1. gaseous GaClI, name: chloroiodogallium: ωB97M-V without VV10//ωB97X-D3(BJ) μ_tot 1.62 D
2. W(CO)6 on the fully Si–OH terminated 4H-SiC(0001) surface, 1.02 intact molecules per nm²: r2SCAN+rVV10 (remark: an idealized termination) minimum nonbonded O(ads)···H(surf) distance 2.38 Å
3. dissociative electron attachment to gas-phase VO2(OH) producing VO2⁻ and OH: B2GP-PLYP-D3(BJ)//ωB97X-D3(BJ) (remark: not checked against measurements) 0 K thermochemical threshold energy 3.28 eV
4. gaseous Ti(OiPr)4⁺, doublet, cation of: tetraisopropoxotitanium (TTIP): ωB97X-D3(BJ) Hirshfeld charge on Ti 0.65 e, least positive Hirshfeld charge on one isopropoxo ligand -0.03 e, most positive Hirshfeld charge on one isopropoxo ligand 0.41 e, spin population (Hirshfeld) of the titanium atom 0.00, lowest Hirshfeld spin population on one isopropoxo ligand 0.00, highest Hirshfeld spin population on one isopropoxo ligand 0.96
5. diamond cubic Si (Fd-3m), interstitial Nb, charge 0, spin 1/2, about C3v symmetry, nucleus: Si with 4 Si at 2.36 Å, 5.93 Å from the atom with the most spin, mean of 3 alike: PBEsol on HSE06 geometries (remark: sensitive to the k-mesh) ∫(ρ↑ − ρ↓) dV over the atom's Voronoi cell 0.008 electrons
6. InGaZnO4 (amorphous), In atom (bonded to 5 O; 3.91 Å from the defect) at an O vacancy holding two H (charge +2; as one H on metal and a hydroxyl; the missing O was bonded to 1 In, 1 Ga and 1 Zn; nearest metals Zn at 1.9 Å, Ga at 2.0 Å, In at 2.5 Å, Ga at 2.7 Å and Ga at 3.1 Å): HSE06 on r2SCAN geometries (remark: such values missed their lab check, which had only other elements; a learned potential made the glass) ¹¹⁵In C_Q 280 MHz
7. SiHCl* dissociation to SiCl* + H* on the Ti5Si3(0001) surface exposing both Si and Ti: rev-vdW-DF2 (remark: this method missed its lab check; the program warned about an electronic state; the barrier may be too low, as DFT didn't follow the whole path) barrier height from the adsorbed reactant to the transition state 0.72 eV
8. bixbyite diindium trioxide (Ia-3), B interstitial defect, defect charge of +3: r²SCAN separation of boron from its 2nd nearest neighbouring indium atom 2.71 Å, bond-stretching force constant between boron and its 2nd closest indium atom 4.8 eV/Å²
9. hcp Ru(0001) / Si-terminated fluorite CoSi2(111) junction, listed bottom to top, common cell with 13:7 surface unit cells, peak strain 1%, successive crystals' close-packed directions rotated 5°: r²SCAN (remark: an idealized interface) electrons lost per unit area by the lower Ru (Bader analysis, negative if gained) -2.4 e/nm², Bader-partitioned net charge per unit area of the upper CoSi2 2.4 e/nm²
10. amorphous HfO2 with 6.7 OH per nm², reaction CH3O3S* + H2O → MeSO3H + OH* at a full inhibitor layer of methanesulfonic acid (bound by MeSO3H + OH* → CH3SO3* + H2O; 4.2 per nm²), 1.19 nm² cell: r2SCAN+rVV10 (remark: one patch of a glass that a learned potential made) TS imaginary frequency (lower bound) 503 cm⁻¹, zero-point energy difference between the transition state and the separated reactants 0.07 eV
11. a-Si3N4 with an areal density of 4.3 per nm² for NH2 and 4.3 per nm² for NH, reaction N-H* + Ru(tmm)(CO)3 → N-Ru(CO)3(tmm·H)* (Ru(tmm)(CO)3 = tricarbonyl(trimethylenemethane)ruthenium) at a full inhibitor layer of butylamine (bound by BuNH2 → C4H11N*; 1.7 per nm²), lateral cell area: 1.16 nm²: r2SCAN+rVV10 (remark: an unconfirmed saddle; one patch of a glass that a learned potential made; the slab has a lower form) transition-state Bader charge of the reacting N atom -1.53 e, transition-state Bader charge of the reacting H atom 0.37 e, transition-state Bader charge of the reacting Ru atom 0.93 e, transition-state Bader charge of the reacting C atom -0.10 e
12. H-passivated Ge(100)-(2×1), each dimer atom bonded to one H, reaction Ge-H* + AlMe3 → Ge-AlMe2* + CH4 (ligand exchange on a hydrogen-ended surface), 1.28 nm² slab cell: ωB97M-V//r2SCAN+rVV10 with a CCSD(T) cluster correction (remark: not checked against measurements) transition-state energy relative to the adsorbed state 1.08 eV, transition state energy with respect to the isolated reactants 0.46 eV, reverse barrier from the adsorbed products 1.66 eV, ΔE‡_overall, largest rise from any state to a subsequent one, desorption step included 1.08 eV
13. the product complex of the gas-phase abstraction MoO2Br2 + SiCl3 → MoO2Br + SiBrCl3, doublet: r2SCAN-D4//ωB97X-D3(BJ) (remark: not checked against measurements) ΔH(298 K) relative to separated reactants -35.1 kJ mol⁻¹
14. electron-impact ion-pair formation from gas-phase BeCl2 giving BeCl⁺ and Cl⁻: r2SCAN-D4//ωB97X-D3(BJ) (remark: not checked against measurements) 0 K thermochemical threshold energy 10.64 eV
15. AlCu3 (Pmmn), substitutional Cl on the Al site, with b the longer of the a and b axes: r²SCAN point-defect relaxation volume from a 192-site supercell calculation 7.9 Å³, separation between the defect atom and its nearest Cu neighbour 2.55 Å, off-centre displacement of the Cl defect atom from its site 0.13 Å, Bader charge of the Cl defect atom -0.60 e
16. O on N's site beside a vacancy of N in free-standing monolayer h-BN: r2SCAN+rVV10 (remark: such values missed their lab check) charge-state transition level (+1/+2) referenced to the VBM -0.52 eV, charge-state transition energy E(+2/+1) on the absolute vacuum scale -6.56 eV, charge-state transition level (0/+1) referenced to the VBM 0.76 eV, charge-state transition energy E(+1/0) on the absolute vacuum scale -5.28 eV, charge-state transition level (-1/0) referenced to the VBM 3.79 eV, charge-state transition energy E(0/-1) on the absolute vacuum scale -2.26 eV